compound  space group  case  theory  remark  result
F_O in amorphous In-Ga-Zn-O (In:Ga:Zn = 2:1:1)  -  parent site O, CN = 3: Ga (1.84 Å), Zn (1.86 Å), In (2.14 Å)  DD-PBE0  a learned potential made the glass; not checked against measurements; one site in one model; includes a lasting rearrangement of the glass  (1+/1-) defect level below the bottom of the conduction band -0.69 eV
Sr2LiGe3  Fmmm, #69  r2SCAN-optimized geometry with lattice parameters a < b < c  DFT (PBEsol)  -  ballistic conductance per unit area across the (111) plane 0.119 ×10¹⁵ S/m²
CoSi2(111) without adsorbates, its outer trilayer consisting of one Co plane between two Si planes  -  Si atom (bonded to 2 H, and to Co and Si of the surface) of intact adsorbed SiH2, adsorption density 0.91 nm⁻²  r2SCAN ΔSCF on r2SCAN+rVV10 geometries  its lab check passed, but had no case like this  Si 2p3/2 BE (vs. EF, one-point calibration to experiment) 99.24 eV; Si 2p3/2 relative binding energy (substrate line set to zero) -0.15 eV; Si 2p3/2 XPS shift due to initial-state effects, measured from the substrate's own peak -0.28 eV; Si 2p3/2 XPS shift due to final-state effects, measured from the substrate's own peak 0.13 eV
BN (boron nitride)  F-43m, #216  interstitial chromium  DFT (r2SCAN)  -  nearest-neighbour distance dNN of Cr (neighbour: N), charge +3 1.86 Å; nearest-neighbour distance dNN of Cr (neighbour: B), charge +2 1.82 Å; nearest-neighbour distance dNN of Cr (neighbour: B), charge +1 1.78 Å; nearest-neighbour distance dNN of Cr (neighbour: B), charge 0 1.78 Å